First-principles data

## Tl2MnF4 (I4/mmm)
PBEsol results
largest atomic spin magnetic moment: 4.419 μ_B
orientationally averaged effective hole mass (harmonic average): 1.166 m0

## Mg2Ru3O8 (C2/m)
HSEsol results
largest atomic spin magnetic moment: 1.331 μ_B